DFT results

Within PBEsol+DMFT at 600 K with a fixed double counting, Zr6Pd7Al16 [Fm-3m, #225] is found to have a magnetic-ion character at the poorer band edge in DMFT, set to 0 if gapless or if a wide band determines the gap of 0.00 %.
Au2GaAlS4 [I-4, #82] was studied in HSE06 hybrid DFT, where its ΔEf equals -0.58 eV/atom.